DFT results

1. orthorhombic lead zirconate, Se substitutional on O, 4f position, CN = 2 (Zr), average bond length 2.05 Å: r2SCAN with HSE06 band edges (remark: a charge may not be stable; a lower state may be missing; a further charge may be stable) minimum stable charge state -4 e
2. cubic GaAl<sub>3</sub>P<sub>4</sub> [#215], H substitutional on P, ordered alloy: DFT-HSE06 (remark: a charge may not be stable) minimum stable charge state -2 e
3. monoclinic zirconia [#14], interstitial W atom: DD-RSH-CAM (remark: a lower state may be missing; a further charge may be stable; this method missed its lab check) minimum stable charge state -2 e
4. rhombohedral yttrium oxyfluoride, Gd substitutional on Y: DFT-HSE06 (remark: the carriers may be the host's own; a charge may not be stable; a further charge may be stable) minimum stable charge state -2 e
5. orthorhombic Si<sub>2</sub>CN<sub>4</sub> (silicon carbodiimide nitride) [#41], interstitial Cu atom: r2SCAN with HSE06 band edges (remark: a lower state may be missing; the carriers may be the host's own; a charge may not be stable; a further charge may be stable) minimum stable charge state -3 e
6. B-Ta2O5 [C2/c], Pt on Ta's site: DD-RSH-CAM (remark: a further charge may be stable) minimum stable charge state -5 e
7. α-AlF3 [R-3c], C on Al's site: DD-RSH-CAM (remark: a further charge may be stable; this method missed its lab check) minimum stable charge state -5 e
8. HfSiO4 [I41/amd], Pd on Si's site: r2SCAN with HSE06 band edges minimum stable charge state -4 e
9. rhombohedral barium titanate [#160], Ca substitutional on Ba: r2SCAN with HSE06 band edges (remark: a further charge may be stable) minimum stable charge state 0.00 e
10. cubic boron nitride, vanadium substitutional on B: DFT-HSE06 (remark: this method missed its lab check) minimum stable charge state -1 e
11. CdI2-type hafnium disulfide, interstitial Pt atom: DD-RSH-CAM (remark: a lower state may be missing; a further charge may be stable; this method missed its lab check) minimum stable charge state 0.00 e
12. cubic Dy<sub>2</sub>O<sub>3</sub> (dysprosium oxide) [#206], Pt substitutional on Dy, Wyckoff 24d, CN = 6 (O), d<sub>avg</sub> = 2.28 Å: DD-RSH-CAM (remark: a further charge may be stable) minimum stable charge state -3 e
13. ferroelectric lithium niobate [#161], interstitial Cl atom: DFT-HSE06 (remark: a lower state may be missing; a further charge may be stable; this method missed its lab check) minimum stable charge state -1 e
14. Zn2SnO4 [P4122], La on Sn's site: r2SCAN with HSE06 band edges (remark: this method missed its lab check) minimum stable charge state -1 e
15. cubic calcium fluoride, Re substitutional on Ca: DFT-HSE06 (remark: a charge may not be stable; a further charge may be stable) minimum stable charge state -4 e
16. cubic scandium oxide, Fe substitutional on Sc, 8a site, CN = 6 (O), d<sub>avg</sub> = 2.12 Å: r2SCAN with HSE06 band edges (remark: a charge may not be stable; this method missed its lab check) minimum stable charge state -2 e